First-principles data

monoclinic HfO₂ (P2₁/c), nearest-neighbor V_{O}–Si_{Hf} pair, charge -1, spin 1/2, on the O site with 3 Hf at a mean 2.08 Å, about C1 symmetry, nucleus: Hf with 6 O at 2.02 to 2.20 Å, 3.42 Å from the atom with the most spin by PBEsol on HSE06 geometries (remark: the isotropic part lacks core polarization) → ¹⁷⁷Hf Fermi contact hyperfine interaction 32.7 MHz, dipolar ¹⁷⁷Hf hyperfine coupling constant T (A∥ = a_iso + 2T) 2.47 MHz